Calculated properties

At the DFT (PBEsol) level, indium gallium aluminum nitride (InGaAl4N6) [Cm, #8] (uniaxially strained by -0.75% along [100]) shows a d_max from Al to its first coordination shell of 1.960 Å and a ⟨ε⊥⟩ of 0.197 %.
At the DFT (PBEsol) level, gallium aluminum nitride (Ga5AlN6) [Cm, #8] (-0.8% equibiaxial strain in (001)) shows a d_max from Al to its first coordination shell of 1.898 Å and an out-of-plane strain normal to (001) of 0.603 %.
According to DFT (PBEsol), ordered Ga0.25Al0.75N [Cm, #8] (-1.2% equibiaxial strain in (001)) has a d_max from Al to its first coordination shell of 1.900 Å and an out-of-plane strain normal to (001) of 0.851 %.
At the DFT (PBEsol) level, copper indium aluminum oxide (Cu2InAlO4) [C2/m, #12] (uniaxially strained by +1% along [100]) shows a d_max from Al to its first coordination shell of 1.973 Å.
According to DFT (PBE), Ga3Al3AsP5 [P1, #1] (under 1.5 GPa) has a d_max from Al to its first coordination shell of 2.443 Å and a relative volume change of -1.853 %.
At the DFT (PBE) level, In2Al3As5 [C2] (-1% biaxial strain in the (001) plane) shows a d_max from Al to its first coordination shell of 2.487 Å and an out-of-plane strain normal to (001) of 0.797 %.
According to DFT (PBE), scandium indium aluminum nitride (ScInAl2N4) [P2/m, #10] (+1% equibiaxial strain in (001)) has a d_max from Al to its first coordination shell of 2.143 Å and an out-of-plane strain normal to (001) of -0.352 %.
At the r2SCAN meta-GGA level, Mo3Al [Immm] shows a d_max from Al to its first coordination shell of 3.177 Å.
At the DFT (PBEsol) level, indium aluminum gallium arsenide (In2AlGaAs4) [Pm, #6] (uniaxially strained by +1% along [100]) shows a d_max from Al to its first coordination shell of 2.477 Å and a ⟨ε⊥⟩ of -0.259 %.
At the DFT (PBE) level, ordered AuGa0.5Al1.5 [Pmmm, #47] (under 6 GPa) shows a d_max from Al to its first coordination shell of 2.746 Å and a relative volume change of -6.387 %.
According to rev-vdW-DF2, AlB5P6 [Amm2, #38] (under 3 GPa) has a d_max from Al to its first coordination shell of 2.163 Å and a relative volume change of -8.474 %.
According to DFT (PBEsol), BaIn2Al2 [Imm2] (+2.4% biaxial strain in the (001) plane) has a d_max from Al to its first coordination shell of 2.890 Å and an out-of-plane strain normal to (001) of -2.047 %.
According to DFT (PBEsol), Ag3Al5 [Amm2] has a d_max from Al to its first coordination shell of 2.899 Å.
According to DFT (PBE), In3AlP3As [Amm2, #38] has a d_max from Al to its first coordination shell of 2.720 Å.
At the DFT (PBE) level, ordered Ga0.8Al0.2As [Cm, #8] (uniaxially strained by -1% along [010]) shows a d_max from Al to its first coordination shell of 2.484 Å and a ⟨ε⊥⟩ of 0.222 %.
According to DFT (PBEsol), Ga3AlN3P [Cm, #8] (uniaxially strained by -2% along [001]) has a d_max from Al to its first coordination shell of 1.937 Å and a ⟨ε⊥⟩ of 0.466 %.